Computed values

Calculations on the gas-phase reaction LaCp3(thf) → LaCp3 + THF (thf: tetrahydrofuran) with ωB97M-V//PBE0-D3(BJ) (remark: not checked against measurements) yield a reaction enthalpy for bond cleavage at 298 K of 81.2 kJ mol⁻¹, a reaction Gibbs energy, Δ_rG, at T = 298 K and p = 1 bar of 31 kJ mol⁻¹, a reaction Gibbs energy, Δ_rG, at T = 500 K and p = 1 bar of -4 kJ mol⁻¹ and a reaction Gibbs energy, Δ_rG, at T = 700 K and p = 1 bar of -39 kJ mol⁻¹.

With CCSD(T)//PBE0-D3(BJ), we obtain for the gas-phase reaction Zr(SiH3)(NMe2)3 → Zr(NMe2)3 + SiH3 (remark: not checked against measurements) a reaction enthalpy for bond cleavage at 298 K of 281.7 kJ mol⁻¹.

With ωB97M-V//PBE0-D3(BJ), we obtain for the gas-phase reaction Ga(MeCp)3 → Ga(MeCp)2 + MeCp (remark: not checked against measurements) a reaction enthalpy for bond cleavage at 298 K of 237.7 kJ mol⁻¹, a reaction Gibbs energy, Δ_rG, at T = 298 K and p = 1 bar of 175 kJ mol⁻¹, a reaction Gibbs energy, Δ_rG, at T = 500 K and p = 1 bar of 130 kJ mol⁻¹ and a reaction Gibbs energy, Δ_rG, at T = 700 K and p = 1 bar of 84 kJ mol⁻¹.

With ωB97M(2)//PBE0-D3(BJ), we obtain for the gas-phase reaction V(NtBu)Cl3 → V(NtBu)Cl2 + Cl a reaction enthalpy for bond cleavage at 298 K of 379.8 kJ mol⁻¹.

With r2SCAN-D4//PBE0-D3(BJ), we obtain for the gas-phase reaction GaCl2(acac) → GaCl2 + acac (acac: acetylacetonato) (remark: not checked against measurements) a reaction enthalpy for bond cleavage at 298 K of 424.1 kJ mol⁻¹.

Calculations on the gas-phase reaction Al(NHtBu)3 → Al(NHtBu)2 + NHtBu with CCSD(T)//PBE0-D3(BJ) (remark: not checked against measurements) yield a reaction enthalpy for bond cleavage at 298 K of 413.2 kJ mol⁻¹.

With CCSD(T)//PBE0-D3(BJ), we obtain for the gas-phase reaction GeMe3(OSiH3) → GeMe3 + OSiH3 (remark: not checked against measurements) a reaction enthalpy for bond cleavage at 298 K of 477.2 kJ mol⁻¹.

Calculations on the gas-phase reaction SiF3(OEt) → SiF2(OEt) + F with ωB97M-V//PBE0-D3(BJ) yield a reaction enthalpy for bond cleavage at 298 K of 684.6 kJ mol⁻¹, a reaction Gibbs energy, Δ_rG, at T = 298 K and p = 1 bar of 639 kJ mol⁻¹, a reaction Gibbs energy, Δ_rG, at T = 500 K and p = 1 bar of 607 kJ mol⁻¹ and a reaction Gibbs energy, Δ_rG, at T = 700 K and p = 1 bar of 576 kJ mol⁻¹.